Computed values

| Formula | Space group | Method | Result |
|---|---|---|---|
| La3Y13O24 | P1 | r2SCAN | elastic constant C11 218 GPa; elastic constant C12 98.9 GPa; elastic constant C13 99.9 GPa; elastic constant C22 224 GPa; elastic constant C23 101 GPa; elastic constant C33 227 GPa |
| CoO5PZn | P-1 | r2SCAN+U | elastic constant C24 1.2 GPa; elastic constant C25 5.0 GPa; elastic constant C26 -13.9 GPa; elastic constant C34 -10.2 GPa; elastic constant C35 -21.9 GPa; elastic constant C36 -21.8 GPa |
| C12H11ClO | Cc | r2SCAN+rVV10 | elastic constant C46 1.8 GPa |
| C14H14ClN | P-1 | r2SCAN+rVV10 | elastic constant C44 2.6 GPa; elastic constant C55 10.2 GPa; elastic constant C66 5.1 GPa; elastic constant C14 -0.3 GPa; elastic constant C15 2.2 GPa; elastic constant C16 2.0 GPa |